First-principles data

When a slab of Pca2_1 Hf₀.₅Zr₀.₅O₂(111) in contact on both sides with the (111) surface of short-circuited iridium electrodes (6 cation planes thick, ordered alloy, fcc Ir strained to fit the film, abrupt single-domain model, polarization counted from cubic fluorite, with 1/2 O added and 1/2 H added for each outermost cation at its top interface, polarized away from the top interface, at the interface that the polarization points away from) is calculated with r2SCAN+rVV10 (remark: not checked against measurements), the areal density of O-H bonds is 4.4 per nm², the shortest length of O-H bonds is 1.01 Å and the mean length of O-H bonds is 1.02 Å.